First-principles data

Ga7P2As3Sb2 (R3m) | PBEsol | lowest optical-branch frequency at the BZ center (negative for an imaginary mode): 30.83 cm^-1